Computed values

| Compound | Case | Functional | Remark | Lower limit for the imaginary reaction-coordinate frequency of the activated complex [1/cm] |
|---|---|---|---|---|
| hydroxylated (0001) surface of α-quartz SiO2 with 9.7 geminal Si-OH groups per nm² | etch step (*O)2Si(OH)2 + HCOOH(g) → (*O)Si(OCHO)(OH)2 + *OH (HCOOH breaking the Si-O back bond), simulation cell of 1.44 nm² | r²SCAN+rVV10 | so low a frequency is only rough | 103 |